Simulation summary

r2SCAN+rVV10 gives the reaction Si2Cl6 → SiCl3* + SiCl3* (dissociative adsorption; SiCl3 = trichlorosilyl) on clean TiN(100) (in-plane supercell area 1.16 nm²) a Bader charge of the reacting Ti atom at the transition state of 1.83 e and a Bader charge of the reacting N atom at the transition state of -1.75 e. r2SCAN+rVV10 predicts that the reaction MoCl5 → MoCl4* + Cl* at a full inhibitor layer of bis(dimethylamino)dimethylsilane (bound by SiMe2(NMe2)2 + H* → SiC4H12N* + C2H7N; 2.0 per nm²) on amorphous TiO2 with 4.1 OH per nm² (1.46 nm² cell) (remark: one patch of a glass that a learned potential made) has a Bader charge of the reacting Ti atom at the transition state of 2.27 e, a Bader charge of the reacting O atom at the transition state of -1.24 e, a Bader charge of the reacting Mo atom at the transition state of 2.11 e and a Bader charge of the reacting Cl atom at the transition state of -0.56 e. r2SCAN+rVV10 predicts that the reaction Hf(NMe2)4 → Hf(NMe2)3* + NMe2* (Hf(NMe2)4 = tetrakis(dimethylamido)hafnium) at a full inhibitor layer of pyridine (bound by pyridine → C5H4N* + H*; 3.8 per nm²), less one molecule per cell, on bare TiSi₂ (C54) (001) (in-plane cell area 1.57 nm²) (remark: an unconfirmed saddle; the inhibitors move aside, over an unknown barrier; the slab has a lower form) has a Bader charge of the reacting Ti atom at the transition state of 1.41 e, a Bader charge of the reacting Hf atom at the transition state of 2.36 e and a Bader charge of the reacting N atom at the transition state of -1.19 e.